Simulation summary

## Si–Si bond scission in Si(OH)3-SiH3 (Si cluster model) by aqueous F⁻ in the presence of NH4⁺, 3 extra explicit H2O, [preassociated etchant] = 1 M, associative mechanism
ωB97M-V/SMD//B3LYP-D4 results
remark: this method missed its lab check
E_el(product complex) − E_el(separated reactants): -145.2 kJ/mol